Simulation summary

- Ga5 In1 P3 Sb3 in Cm: SevenNet-l3i5 (machine-learned potential) mean atomic volume 25.7 A^3/atom
- iron gallium arsenide Fe₂GaAs in P2₁, (100) face, 4.5 Å thick film: PBE (remark: doubtful) vacuum work function 4.40 eV